When Ca2AsPS6 [R3] is calculated with rVV10, the bulk modulus K is 26 GPa.